According to HLE17, pyrochlore Sn2Ta2O7 (based on the r2SCAN crystal structure) has a calculated band gap of 1.26 eV.